{"compound": "NbAlAs", "space_group": "P4/nmm, no. 129", "method": "r2SCAN meta-GGA", "magnetic moment per atom [μ_B/atom]": 0.00}